| Formula | System | Theory | Remark | Calculated mean energy of the second-lowest impurity band in the gap (above the valence band edge) [eV] | Calculated bottom of the second-lowest impurity band in the gap (above the valence band edge) [eV] | Calculated top of the second-lowest impurity band in the gap (above the valence band edge) [eV] | Filling of the second-lowest impurity band in the gap [%] | Share on Sn of the second-lowest impurity band in the gap [%] | Share on Sn's neighbors of the second-lowest impurity band in the gap [%] |
|---|---|---|---|---|---|---|---|---|---|
| 3C-SiC (F-43m) with Sn on 3.12% of the C sites (1.5×10²¹ cm⁻³) | periodic array of neutral dopants, at the undoped r2SCAN lattice, no spin-orbit coupling | r2SCAN | not checked against measurements; the valence band edge is ill-defined | 0.83 | 0.69 | 1.03 | 100 | 32 | 19 |